1. diamond cubic elemental silicon, Taᵢ, charge 0, spin 1/2, about C3v symmetry, nucleus: Si with 4 Si at 2.32 to 2.40 Å and 1 Ta at 2.52 Å, 2.52 Å from the atom with the most spin: PBEsol on HSE06 geometries (remark: sensitive to the k-mesh; the isotropic part lacks core polarization) isotropic hyperfine constant a(²⁹Si) -4.11 MHz, anisotropic ²⁹Si hyperfine constant b (A∥ = a + 2b) -0.95 MHz